Simulation summary

At the r2SCAN level, tetragonal Ni₂Co₅Mn in I4/mmm (lattice fixed to that of MnCo₅Pt₂) shows an average nearest-neighbor distance ⟨dNN⟩ of 2.612 Å and a mean bond length between the Ni site and its 12 nearest neighbours of 2.612 Å. According to MACE-MPA-0 (machine-learned potential), cubic CuIrMo₆ in Pm3̄ has a polycrystalline longitudinal elastic wave velocity vl of 5.863 km/s, a polycrystalline transverse sound velocity of 2.681 km/s and a Debye temperature from elastic constants of 363.1 K. At the LDA level, monoclinic Sb₂O₅ in C2/c shows an E_f of -1.27 eV atom⁻¹. Experiment gives it a formation enthalpy of -234 kcal/mol (298 K). At the MACE-MPA-0 (machine-learned potential) level, orthorhombic Re₂S₂TeSe in Imm2 shows an average volume per atom of 20.6 Å³/atom. According to r2SCAN, zinc-blende CdTe in F-43m (+1% uniaxial strain along [111]) has an E_strain of 0.491 meV/atom and a uniaxial stress (+ tensile, − compressive) of 0.521 GPa. At the PBEsol level, hexagonal ordered Si₀.₅Sn₀.₅ in P6₃mc shows a lowest zone-center optical phonon frequency (negative if imaginary) of 28.47 cm⁻¹. At the HSEsol level, HfSn3S3Se5 in P3m1 (+0.5% uniaxial strain along [11-20]) shows a calculated smallest direct gap of 1.481 eV. At the r2SCAN level, monoclinic MgK₂GeSeS₃ in Cm shows a density of 2.932 g/cm³, an average nearest-neighbor distance ⟨dNN⟩ of 2.536 Å, a unit-cell parameter a of 6.469 Å, a unit-cell edge length b of 11.14 Å, a lattice parameter c of 6.360 Å and a conventional-cell β of 120.0 deg. At the PET-MAD-S 1.6 (machine-learned potential) level, BaInSiF in P4/nmm shows an E_f of -1.73 eV atom⁻¹. At the PBEsol level, trigonal Hg₄CdMgTe₆ in P3m1 (remark: without LO-TO splitting) shows a highest phonon wavenumber at q = 0 (without LO–TO splitting) of 253 cm⁻¹. At the r2SCAN level, tetragonal CuBaPF in P4/nmm shows an E_f of -1.96 eV atom⁻¹. According to r2SCAN, Cd2AgZn in P4mm has an average volume per atom of 18.3 Å³/atom. According to HSE06, Fr2WOCl5 in I4mm (at 2 GPa) has a calculated band gap of 0.00 eV. According to HSE06, Ni3Sn-type Rh₃Mo (remark: without LO-TO splitting) has a highest phonon wavenumber at q = 0 (without LO–TO splitting) of 238 cm⁻¹. At the SevenNet-0 (machine-learned potential) level, tetragonal SnMgBa₄ in P4/mmm shows an average volume per atom of 49.3 Å³/atom. According to PET-OMat-S (machine-learned potential), monoclinic VMg₃O₄ in P2/c ((100) plane strained biaxially by -1.2%) (remark: without LO-TO splitting) has a highest phonon wavenumber at q = 0 (without LO–TO splitting) of 570 cm⁻¹. According to LDA, trigonal IrPbKH₆ in P3m1 (remark: doubtful) has a hole effective mass (harmonic mean over directions) of 1.031 m₀. At the TASK level, rhombohedral YAgSSe in R3m shows a hole effective mass (harmonic mean over directions) of 0.394 m₀. At the r2SCAN level, cubic TlLi₂Sb in Fm3̄m shows an E_f of -0.49 eV atom⁻¹. According to TASK, hexagonal PdBaO₃ in P6₃mc has a hole effective mass (harmonic mean over directions) of 3.329 m₀. At the AM05 level, tetragonal V₂BaP₂ in I4/mmm shows an E_f of -0.89 eV atom⁻¹. According to rVV10, orthorhombic IBr in Cmcm (remark: doubtful: it relaxed to a cell whose proportions differ from the given one's by over 8%) has an average volume per atom of 36.6 Å³/atom. According to PBEsol, spinel Al₂CdO₄ in Fd3̄m (+3% [110]/[001] shear strain) has a static dielectric constant of 9.7. At the HSE06 level, orthorhombic Na₂KP in Pmmn (+1.5% biaxial strain parallel to (001), zero out-of-plane strain) (remark: without LO-TO splitting) shows a highest phonon wavenumber at q = 0 (without LO–TO splitting) of 228 cm⁻¹.